First-principles data

| crystal | case | theory | remark | quadrupole coupling C_Q of ⁷¹Ga [MHz] |
|---|---|---|---|---|
| amorphous InGaZnO4 of low density (5.24 g/cm³) | Ga atom (bonded to 4 O; 3.10 Å from the defect) at interstitial H (charge +1; as a hydroxyl; nearest metals In at 2.6 Å, In at 2.7 Å, Ga at 3.0 Å, Ga at 3.1 Å and Zn at 3.1 Å) | HSE06 on r2SCAN geometries | such values missed their lab check; a learned potential made the glass; the sign means little, as η is near 1 | 24.2 |